DFT results

reaction CH4* → CH3* + H* on Al/Ni-terminated NiAl(110) precovered with 5.3 CH3 per nm², slab area 0.94 × 10⁻¹⁴ cm² per cell by optB88-vdW//rev-vdW-DF2 (remark: the same calculation in rev-vdW-DF2 missed its lab check on clean surfaces' barriers) -> forward activation barrier from the adsorbed reactant 1.55 eV, transition-state energy relative to the separately adsorbed products 0.88 eV, apparent activation energy relative to the gas-phase reactant 1.33 eV, ΔE_TS relative to the clean surface (gas-phase reference for both) 0.01 eV
Rh1 Si1 (Pnma, no. 62), silicon-site carbon by r2SCAN -> relaxation volume V_rel calculated with a supercell of 192 lattice sites -4.6 Å³, separation between the defect atom and its nearest Rh neighbour 2.12 Å, Δr(C), displacement of the defect atom from the site centre 0.44 Å, Q_Bader(C), defect atom -0.60 e
clean RuAl(110), C atom (bonded to H, 2 C and Ru, and to Ru of the surface; one of 2 alike) of intact adsorbed RuCp2, adsorbed at an areal density of 1.00/nm² by PBEsol ΔSCF on r²SCAN+rVV10 geometries (remark: not checked against measurements; at best metastable, as a reacted form is lower) -> C 1s core-level shift (CLS) referenced to C with one H, 2 C and one Ru as neighbors in the free ruthenocene molecule, with the adsorbate-free substrate's work function added -0.46 eV
gas-phase dissociation YEtCl2⁺ → YEtCl⁺ (rearranged) + Cl by ωB97M-V//ωB97X-D3(BJ) (remark: not checked against measurements) -> D(0 K) 3.18 eV
gaseous MnO(OH)2⁺, triplet, cation of: dihydroxooxomanganese by ωB97X-D3(BJ) (remark: a ground state's spin is unsure) -> minimum Mn–O distance between central atom and ligand 1.514 Å, center-to-ligand d_max(Mn–O) 1.680 Å, minimum O-Mn-O angle 113 degrees, largest O–Mn–O bond angle 122 degrees
diamond cubic Si, magnesium on a lattice site, net spin moment: 3 μB for charge +1, 2 μB for charge 0 by DD-r²SCAN (remark: the spin is unsure; such barriers missed their lab check, and real ones can be far lower) -> Marcus electron-capture barrier, q = +1 1.36 eV, E_b (Marcus), hole capture, q = 0 0.01 eV
W-doped m-Hf0.5Zr0.5O2 (space group P21/c), 6.25% W and 3.12% charge-compensating vacancies on the cation sites, fully relaxed, single Zr15Hf14W2O64 SQS by r²SCAN+rVV10 (remark: not checked against measurements) -> energy relative to the polar orthorhombic Pca2_1 phase -30.8 meV per formula unit
bare Ru(0001), pentakis(dimethylamido)tantalum adsorbed on a full inhibitor layer of butanethiol (bound by BuSH → C4H9S* + ½ H2; 5.7 per nm²), less one molecule per cell,, 1.57 nm² cell by rev-vdW-DF2//r²SCAN+rVV10 (remark: not checked against measurements) -> adsorption energy for molecular (undissociated) adsorption, negative if favorable -0.61 eV
0°-aligned BN bilayer undergoing interlayer slip from Ab-Bc to Ab-Ca stacking, with -1% biaxial strain applied, stacking notation starts at the bottom, capitals mark anions by optB86b-vdW (remark: not checked against measurements; sensitive to the choice of valence shells) -> binding energy per area between adjacent layers 24.36 meV/Å², barrier height along the sliding path 4.22 meV per unit cell, lateral sliding barrier divided by the in-plane cell area 0.788 meV/Å², maximum lateral force per unit area during interlayer sliding 273 MPa
W(110) with 8.0 F/nm² on the terrace, etch step *WO2 + *F → WO2F(g) (the W is an adatom, and takes F from the terrace), periodic surface cell, 1.13 nm² in area by RPBE//r²SCAN+rVV10 (remark: not checked against measurements; a higher saddle may lie on the way) -> activation barrier 1.04 eV, E_TS − E_products(ads) 1.11 eV
the gas-phase dissociative ionization e⁻ + NbS → Nb + S⁺ + 2 e⁻ by B2GP-PLYP-D3(BJ)//ωB97X-D3(BJ) (remark: not checked against measurements) -> reaction threshold energy from thermochemistry at 0 K 15.83 eV
(010) 180° domain wall in orthorhombic Pca21 Zr0.75Hf0.25O2, with the tetragonal pattern reversed and the polar layers in register, which is locally Pbca, cations ordered with one Hf in each 12-atom cell by r²SCAN+rVV10 (remark: not checked against measurements) -> computed VBM–CBM gap (of a single domain, on the supercell's k-mesh) 4.5 eV, computed VBM–CBM gap (with the walls, on the supercell's k-mesh) 4.4 eV, upward shift of the valence band top from its single-domain position -0.01 eV, conduction band minimum relative to that of a single domain -0.07 eV
N on O's site in amorphous InGaZnO4 of low density (4.75 g/cm³), at an O site originally bonded to Ga at 1.83 Å, Zn at 2.00 Å, In at 2.06 Å by HSE06 (relaxed in HSE06) (remark: a learned potential made the glass; not checked against measurements, and a related check on crystals missed; the RPA puts such levels lower in energy; one site in one model) -> E_CBM - E(+/-) 0.99 eV
a free-standing (101) film of 5 cation layers cut from tetragonal (P42/nmc) ZrO2, indexed on a 3.6 × 3.6 × 5.2 Å cell, with 4 × (O replaced by NH) on each face per 45 Å² cell by one-shot HSE06 on r²SCAN+rVV10 orbitals and geometries (remark: not checked against measurements) -> surface formation energy (mean of both faces, relative to the crystal and free NH3 and H2O at 0 K) 2.7 J m⁻², total energy referenced to the monoclinic (P21/c) bulk crystal and isolated NH3 and H2O at T = 0 K 861.5 meV per cation, energy of the parent bulk crystal relative to the bulk monoclinic (P21/c) phase 96.6 meV per cation, reaction energy relative to the bare film per O replaced by NH, with NH3 consumed and H2O released (negative if favorable) 1.089 eV
C (Fd-3m), Cl on C's site, charge -1, spin 1, about C2v symmetry, nucleus: C with 4 C at 1.48 to 1.56 Å, 1.48 Å from the atom with the most spin, mean of 4 alike by HSE06 -> ¹³C hyperfine tensor eigenvalue with the smallest absolute value -11.0 MHz, middle principal component of the carbon-13 HFC tensor (ordered by magnitude) -12.1 MHz, ¹³C hyperfine principal value A_zz (largest in magnitude) -12.9 MHz, core spin-polarisation contribution to the ¹³C Fermi contact term 1.62 MHz
one CO2 molecule on free-standing pristine hexagonal bilayer SiO2, at the transition state for passing through by r²SCAN+rVV10 -> pore expansion (mean in-plane displacement of the nearest atoms away from the guest) 0.03 Å, maximum displacement magnitude u_max among sheet atoms 0.08 Å, host-sheet strain energy E_strain 0.09 eV, net spin moment 0.00 μB
hydrogen interstitial defect in amorphous In-Ga-Zn oxide of metal composition In:Ga:Zn = 3:1:2, average over sites by HISS (remark: a learned potential made the glass; not checked against measurements; only 8 of 28 sites gave a value; in r2SCAN it would probably ionise first at some sites; a larger cell would probably lower r2SCAN's barrier at most sites) -> E_a,min of the single hop from H on metal to hydroxyl, q = -1 1.49 eV
clean Cu(111) surface versus an a-SiO2 surface with 4.1 OH groups per nm², initial uptake of HfI4 after the inhibitor bis(dimethylamino)dimethylsilane (100 Pa; a layer with a one-molecule gap in each cell wherever it stays), 10 Pa precursor partial pressure by transition-state theory on r²SCAN+rVV10 (no better than guessing on published processes) (remark: this method missed its lab check on sticking probabilities; first steps on ideal surfaces, not a film's selectivity; one patch of a glass that a learned potential made; the reference surface relaxed to a lower form; the slab has a lower form; this approach missed its lab check on selectivity; uptake on Cu(111) may be too high; uptake on SiO2 may be too high) -> log10[uptake rate on Cu(111) / uptake rate on SiO2] at 150 °C 2.1, log10[uptake rate on Cu(111) / uptake rate on SiO2] at 250 °C 2.8, log10[uptake rate on Cu(111) / uptake rate on SiO2] at 350 °C 3.1
loss of Cl⁺ from gas-phase GaCl3(NH3)⁺ leaving neutral GaCl2(NH3) by ωB97M-V//ωB97X-D3(BJ) (remark: not checked against measurements) -> D(0 K) 7.21 eV
wurtzite-type Al0.83Sc0.17N with gadolinium substituted on 4.17% of the cation sites, fully relaxed, single Al38Sc8Gd2N48 SQS by r2SCAN (remark: the same calculation in r2SCAN+rVV10 missed its lab check) -> ε_∞,⊥ 4.76, ion-clamped dielectric constant parallel to c 4.91
the aqueous cleavage of the Si-Cl bond of Si(OSiH3)(OH)2-Cl (a cluster model of SiO2 with leftover Cl) by OH⁻, 3 further explicit waters, etchant at 1 mol/L, direct path with no adduct by r²SCAN-D4/SMD//B3LYP-D4 (remark: this method missed its lab check; the change with temperature is unreliable) -> log₁₀(k_TST/s⁻¹) per bond (80 °C, [etchant] = 1 M) 5.4
gaseous GaH2(NEt2), name: (diethylamido)dihydridogallium by ωB97M-V//ωB97X-D3(BJ) (remark: not checked against measurements) -> adiabatic IE 7.70 eV
splitting of chemisorbed CH3NH into adsorbed CH3N and a hydrogen adatom on Al-terminated Al3Ti(110) by optB88-vdW//rev-vdW-DF2 (remark: not checked against measurements) -> ΔE_r (each adsorbed species calculated separately) -0.18 eV
diffusion of the Si vacancy along the coincidence interface of Pnma NiSi(010) with two sheets of graphene, coincidence lattice of 4:21 surface meshes, azimuthal rotation 12.6°, graphene strained by 2.4% and 1% by rev-vdW-DF2 (remark: the same calculation in r2SCAN missed its lab check; an idealized interface) -> segregation energy referenced to the identical defect in bulk NiSi (negative values favor segregation) -1.20 eV
tetragonal HfO2, hafnium-site aluminum, atoms exchanged with reservoirs of the pure elements by r²SCAN with HSE06 band edges (remark: not checked against measurements) -> formation energy ΔE_f with the Fermi level at the center of the bandgap 2.67 eV, stable charge state q at midgap E_F -1 e
gaseous GeCl3(SMe) by PBE0-D3(BJ) -> molecular dipole moment 2.48 D, E(HOMO) -7.78 eV, computed HOMO-LUMO energy gap 5.72 eV, ZPE 114.8 kJ/mol, standard molar entropy at 298 K 412 J/(mol K), harmonic vibrational frequency of the most intense IR band 449 cm^-1
delta-Pd2Al3 (P-3m1, no. 164), r²SCAN geometry by PBEsol -> ρ₀λ product along a (constant mean free path approximation) 12.6 ×10⁻¹⁶ Ω m², ρλ along the c axis at constant λ 18.6 ×10⁻¹⁶ Ω m², ρλ product (constant mean free path, from the direction-averaged conductivity) 14.1 ×10⁻¹⁶ Ω m²
gas-phase reaction GeH3(NMe2) → GeH2 + HNMe2 by ωB97M-V//PBE0-D3(BJ) (remark: not checked against measurements) -> 298 K reaction enthalpy 141.6 kJ/mol, Gibbs free energy of reaction at 298 K and 1 bar 95 kJ/mol, Gibbs free energy of reaction at 500 K and 1 bar 64 kJ/mol, Gibbs free energy of reaction at 700 K and 1 bar 33 kJ/mol
BH3 on (CH3)3CN-precovered Mo(110) (1.7 (CH3)3CN/nm²), slab area 1.75 × 10⁻¹⁴ cm² per cell by rev-vdW-DF2 -> net atoms-in-molecules (AIM) charge of the adsorbate -0.75 e, Δφ on adsorption -0.02 eV, upper end of the adsorbate's harmonic vibrational spectrum 2075 cm^-1
gas-phase reaction BMe2(NHMe) → BMe2 + NHMe by a collision-limit estimate on ωB97M(2)//PBE0-D3(BJ) (remark: not checked against measurements) -> log10 of an upper bound on the high-pressure rate constant in s⁻¹ at 200 °C -41.0, log10 of an upper bound on the high-pressure rate constant in s⁻¹ at 300 °C -30.4, log10 of an upper bound on the high-pressure rate constant in s⁻¹ at 400 °C -22.9
amorphous In-Ga-Zn oxide (In:Ga:Zn = 1:1:2), O atom (of a hydroxyl; neighbours Zn at 1.97 Å (which has 4 O), In at 2.13 Å (6 O); H at 0.986 Å; 0.99 Å from the defect) at interstitial H (charge +1; as a hydroxyl; nearest metals Zn at 2.6 Å, In at 2.6 Å, In at 2.8 Å, Zn at 2.8 Å and Ga at 3.0 Å) by HSE06 ΔSCF on r²SCAN geometries (remark: a learned potential made the glass; without the cell's charged background, about 0.2 eV higher per unit of positive charge) -> O 1s BE shift vs. mean O BE of the defect-free film 1.04 eV
clean Mo(110) surface versus an a-SiO2 surface with 4.1 OH groups per nm², initial uptake of triethylaluminium after the inhibitor (dimethylamino)trimethylsilane (100 Pa; a layer with a one-molecule gap in each cell wherever it stays), 10 Pa precursor partial pressure by transition-state theory on rev-vdW-DF2//r²SCAN+rVV10 (no better than guessing on published processes) (remark: this method missed its lab check on sticking probabilities; first steps on ideal surfaces, not a film's selectivity; one patch of a glass that a learned potential made; the slab has a lower form; this approach missed its lab check on selectivity; uptake on Mo(110) may be too high; uptake on SiO2 may be too high) -> log10[uptake rate on Mo(110) / uptake rate on SiO2] at 150 °C 4.0, log10[uptake rate on Mo(110) / uptake rate on SiO2] at 250 °C 4.5